First-principles data

According to DFT-PBEsol, the (1 0 0) facet of SrPt$_2$GaAl in I$\bar{4}$m2 (4.2 Å slab) has a WF of 3.51 eV.
At the DFT-PBEsol level, a (0001)-oriented film of Rh$_2$Co (slab thickness ca. 13 Å, Miller indices {111} in the underlying cubic lattice, Ag substitution at the outermost Rh positions) shows a WF of 4.93 eV.